compound	system	method	remark	trap energy ET − EV for the +2/+1 transition, with respect to the a-Y2O3 valence band [eV]	E_CBM(a-Y2O3) − ε(+2/+1) [eV]	trap energy ET − EV for the +2/+1 transition, with respect to the a-SiO2 valence band [eV]	E_CBM(a-SiO2) − ε(+2/+1) [eV]
an O vacancy near the interface of amorphous Y2O3 on amorphous SiO2	0.7 Å into the amorphous Y2O3 from interface 1, at a site bonded to 1 Si + 3 Y	hybrid DFT (HSE06)	one site in one model; a nearby site is lower; a lower state of another sort isn't counted; a lower structure may be missing; this method missed its lab check	1.98	3.18	3.42	4.05